Computed values

Task: estimate the DFT (PBE) result for a neutral Sn vacancy (site 2 of 2) in Sn3GeO8 in Immm (24-atom cell).
Answer: net spin moment of the cell 3.986 μB and largest spin moment on one atom 0.510 μB

Q: What does DFT (PBE) give for Al_P^0 (site 4 of 6) in ordered Ga0.5Al0.5P in P3m1, no. 156 (36-atom cell) (remark: doubtful)?
A: The net spin moment of the cell is 0.050 μB.

Task: estimate the DFT (PBE) result for a neutral Li-on-Sr antisite in LiSr3SbO6 in R-3c (44-atom cell).
Answer: net spin moment of the cell 1 μB and largest spin moment on one atom 0.066 μB

Task: estimate the DFT (PBE) result for P_O (next to 2 Zr) in ordered BaHf0.5Zr0.5O3 in P4/mmm, no. 123 (1 in 18).
Answer: net spin moment of the cell 1 μB and largest spin moment on one atom 0.306 μB

Q: What does r2SCAN meta-GGA give for La_Ca in CaFCl in P63/mmc, no. 194 (1 in 8)?
A: The net spin moment of the cell is 0.926 μB and the largest spin moment on one atom is 0.281 μB.

Task: estimate the DFT (PBEsol) result for Bi substituting for Si in CdSnSi2O7 in C2 (1 in 6).
Answer: net spin moment of the cell 0.925 μB and largest spin moment on one atom 0.208 μB

Task: estimate the PBE+U result for Ag_Cu in quadruple perovskite SrCu3Sn4O12 (1 in 6).
Answer: net spin moment of the cell 3.986 μB and largest spin moment on one atom 0.675 μB

Task: estimate the SCAN result for V_W^0 in ordered W0.5Mo0.5Se0.5Te1.5 in P3m1, no. 156 (24-atom cell) (remark: doubtful).
Answer: net spin moment of the cell 0.450 μB and largest spin moment on one atom 0.089 μB

Q: What does DFT (PBEsol) give for Sn_Ge in Tl2MnGeTe4 in I-42m, no. 121 (1 in 4)?
A: The net spin moment of the cell is 0.002 μB and the largest spin moment on one atom is 3.957 μB.

Q: What does DFT (PBE) give for Co_Mn in calcium manganese oxide CaMn2O4 in Fddd, no. 70 (1 in 8)?
A: The net spin moment of the cell is 2 μB and the largest spin moment on one atom is 3.494 μB.

Task: estimate the HSE06 hybrid DFT result for V substituting for Ti (site 2 of 2) in BaSrTi2O6 in Pm (25% V) (remark: doubtful).
Answer: net spin moment of the cell 0.500 μB and largest spin moment on one atom 0.409 μB

Q: What does DFT (PBEsol) give for V_Mg^0 (site 1 of 3) in ordered Mg0.5Zn0.5O in Cm, no. 8 (24-atom cell)?
A: The net spin moment of the cell is 2 μB and the largest spin moment on one atom is 0.343 μB.

Task: estimate the DFT-LDA result for V_Ti^0 in titanium oxide TiO2 in Fd-3m, no. 227 (24-atom cell).
Answer: net spin moment of the cell 4 μB and largest spin moment on one atom 0.487 μB

Task: estimate the DFT (PBE) result for a neutral As vacancy in Al3PAs2 in Imm2 (30-atom cell).
Answer: net spin moment of the cell 1 μB and largest spin moment on one atom 0.059 μB

Task: estimate the DFT (PBEsol) result for Cd_Ga (site 2 of 3) in ordered Ga1.5Al0.5O3 in R3, no. 146 (1 in 12).
Answer: net spin moment of the cell 0.999 μB and largest spin moment on one atom 0.099 μB

Task: estimate the PBE0 result for a neutral As vacancy (site 1 of 4) in Ga5PAs4 in Cm (30-atom cell) (remark: doubtful).
Answer: net spin moment of the cell 1 μB and largest spin moment on one atom 0.133 μB